Simulation summary

interstitial-type O defect near the boundary of non-crystalline Al$_{2}$O$_{3}$ on non-crystalline In$_{3}$GaZn$_{2}$O$_{8}$, depth 2.9 Å in a-Al$_{2}$O$_{3}$ from interface 2, q = +2: 2 Al and 1 In neighbours, q = -2: 2 Al and 1 Zn neighbours by r²SCAN (remark: one site in one model; the glass itself may hold the carrier; includes a wider rearrangement of the stack; the defect moves or rebonds away from this site; not converged with the cell's size; its depth differs with its charge; the same calculation in HSE06 missed its lab check) => (0/-2) charge transition level above the VBM of amorphous In$_{3}$GaZn$_{2}$O$_{8}$ 0.55 eV
N_O near the a-HfO$_{2}$/a-In$_{3}$GaZn$_{2}$O$_{8}$ interface, a-In$_{3}$GaZn$_{2}$O$_{8}$ side, 2.6 Å from interface 1, local coordination 3 In + 1 Zn by HSE06 (remark: one site in one model; a metastable level; the glass itself may hold the carrier; this method missed its lab check) => (0/-1) charge transition level above the VBM of amorphous In$_{3}$GaZn$_{2}$O$_{8}$ 1.28 eV, E$_{CBM}$(a-In$_{3}$GaZn$_{2}$O$_{8}$) − ε(0/-1) 0.98 eV, (0/-1) charge transition level above the VBM of amorphous HfO$_{2}$ 1.59 eV, E$_{CBM}$(a-HfO$_{2}$) − ε(0/-1) 3.96 eV